Simulation summary

electron-attachment-induced fragmentation of vapor-phase IrF(NH2) into Ir(NH2)⁻ and neutral F by r2SCAN-D4//ωB97X-D3(BJ) (remark: not checked against measurements; a ground state's spin is unsure) => thermochemical threshold energy at 0 K 3.96 eV
amorphous InGaZnO4, O atom (bonded to 1 In, 1 Ga and 1 Zn; to 2 Ga and 1 Zn without the defect; 3.05 Å from the defect) at an O vacancy holding one H (charge -1; as H on metal; the missing O was bonded to 1 In, 2 Ga and 1 Zn; nearest metals Ga at 1.8 Å, Ga at 2.1 Å, In at 2.3 Å, Zn at 2.4 Å and In at 3.7 Å) by r²SCAN (remark: not checked against measurements; a learned potential made the glass; metals trap two of the electrons, and in HSE06 such forms are almost never as stable as charge +1; without the cell's charged background, about 0.2 eV higher per unit of positive charge; with the core hole its sign may differ) => initial-state O 1s binding-energy shift (relative to its element's mean in the defect-free film) -0.48 eV, initial-state O 1s binding-energy shift (relative to the same atom without the defect) -0.33 eV
Hf0.5Zr0.5O2 in the polar orthorhombic Pca2_1 structure with Y replacing 6.25% and Ge replacing 3.12% of the cations, charge-balanced by vacancies on 1.56% of the O sites, stress-free, one quasi-random Zr15Hf14Y2GeO63 cell, uniform polarization reversal with the polar and spacer layers swapping roles by PBEsol (remark: the same calculation in r2SCAN+rVV10 missed its lab check; real films switch at far lower fields) => intrinsic coercive field from the path's steepest slope (forward) 8.2 MV/cm, intrinsic coercive field from the path's steepest slope (backward) 6.9 MV/cm
beta-silicon nitride, antimony substituting for silicon, charge -1, Sb relaxed off the site, like an interstitial beside a vacancy, no free-carrier scattering, averaged over directions by PBEsol (partly with r2SCAN force constants) + T-matrix and Boltzmann transport (remark: the same calculation in r2SCAN missed its lab check on dopants that give free carriers; the defect's scattering is probably a little low; rough, as it's largely extrapolated to long waves; this method makes the pure crystal's conductivity far too high) => lattice thermal conductivity at 300 K (1e21 defects/cm³) 17.6 W/(m K)
clean InAs(110), reaction P (adatom) + As (top layer) → P (top layer) + As (adatom) (an adatom's exchange into the top layer), 1.57 nm² cell by rev-vdW-DF2//r2SCAN+rVV10 (remark: not checked against measurements) => reaction energy -0.11 eV
CH3O adlayer on Al-terminated Al3Ti(110), 1.4 nm² cell by rev-vdW-DF2 (remark: not checked against measurements; the surface itself rearranges; may be far too high, as forms that rebuild the surface were set aside) => mean formation energy per adsorbate (12.9 per nm², against CH4(g), H2O(g) and H2(g)) 0.11 eV
gas-phase ion-pair formation e⁻ + Pt(CO)3(NH3) → Pt(CO)2(NH3)⁻ (as loosely held pieces) + CO⁺ + e⁻ by r2SCAN-D4//ωB97X-D3(BJ) (remark: not checked against measurements) => thermochemical threshold energy at 0 K 13.92 eV
gas-phase ion-pair formation e⁻ + SiH3(SiMe3) → SiH3⁻ + SiMe3⁺ + e⁻ by CCSD(T)//ωB97X-D3(BJ) (remark: not checked against measurements) => thermochemical threshold energy at 0 K 8.23 eV
non-crystalline Ga-Zn oxide of metal composition Ga:Zn = 1:5, Zn atom (neighbours O at 1.94, 1.95, 1.98 and 2.00 Å; nearest metal Zn at 2.70 Å; 4.2 Å from the defect) at an O vacancy (charge +1; the missing O was bonded to 2 Ga and 1 Zn; nearest metals Ga at 1.4 Å, Ga at 1.7 Å, Zn at 2.6 Å, Zn at 3.1 Å and Zn at 3.2 Å) by r²SCAN (remark: a learned potential made the glass; the structure isn't a minimum in HSE06; this form is never the stable one in HSE06) => net s spin on the atom (in its PAW sphere) 0.002 electrons, net p spin on the atom (in its PAW sphere) 0.005 electrons, net d spin on the atom (in its PAW sphere) 0.006 electrons
low quartz (silica), aluminum–fluorine defect pair (Al_Si–F_i), charge -1, spin 1/2, about C1 symmetry, nucleus: F with 1 Si at 1.75 Å and 1 O at 1.99 Å, part of the defect, 1.99 Å from the atom with the most spin by PBEsol on HSE06 geometries (remark: in a test radical the isotropic part was over 25% off the all-electron value) => isotropic ¹⁹F hyperfine coupling a 168 MHz, axial ¹⁹F hyperfine coupling b (A∥ = a + 2b) 523 MHz
CH2 adsorbed on hydroxylated monoclinic HfO2(-111), with 2.3 terminal OH and 2.3 bridging OH per nm², coverage 0.76 per nm², intact by rev-vdW-DF2//r2SCAN+rVV10 (remark: not checked against measurements; at best metastable, as a reacted form is lower in r2SCAN+rVV10; a bond of the surface opens) => adsorption energy (negative if bound) -2.81 eV
Ge-doped polar orthorhombic ZrO2 (Pca2₁) with Ge on 6.25% of cation sites, (111) film at -1% biaxial strain, one quasi-random Zr30Ge2O64 cell, single domain, axis 1 the long one and 3 along the polarization as counted from fluorite by LDA (remark: not checked against measurements) => piezoelectric constant e33 -2.38 C/m², piezoelectric constant e31 -1.70 C/m², piezoelectric constant e32 -2.27 C/m², piezoelectric constant e15 -0.25 C/m², piezoelectric constant e24 1.00 C/m²
H_i in a-In-Ga-Zn-O (In:Ga:Zn = 2:3:1), 174-atom sample no. 1, Fermi level at the conduction band minimum, against ½H2 by DD-PBE0 (remark: a learned potential made the glass; the activation energy is too high, to judge by measurements) => lowest formation energy plus long-range migration barrier (charge +1) 0.96 eV
Si(110) surface with all other sites capped by H, band of the Si-H stretch of SiH bonded to Ge and two Si (one mode per cell) at the reacting site after the step SiH2Cl2(g) → SiH2Cl* + Cl* (at two bonded surface atoms (bare Ge and bare Ge)), 1.3 nm² cell by PBEsol (remark: not checked against measurements; the product may have lower forms; rough, from few k-points) => infrared intensity (per cell, summed over both in-plane directions) 62 km/mol
bulk GaAs (F-43m) in which Be substitutes for 6.25% of the Ga (N_Be = 1.4×10²¹ cm⁻³), periodic array of neutral dopants, at the undoped r2SCAN lattice, no spin-orbit coupling by TASK on r2SCAN geometries (remark: not checked against measurements) => Fermi level below the valence band edge (undoped host with as many holes in rigid bands) 0.364 eV, density of states at the Fermi level (undoped host with as many holes in rigid bands) 6.1e+21 per eV per cm³
clean TiN(100), full inhibitor layer of 1,2,4-triazole (bound by triazole → C2H2N3* + ½ H2), 1.78 nm² cell, 5.6 molecules per nm² by rev-vdW-DF2//r2SCAN+rVV10 (remark: r2SCAN+rVV10 missed its lab check on layers' densities and losses) => mean reaction energy per molecule -1.62 eV, reaction energy of putting back the most weakly held molecule -1.24 eV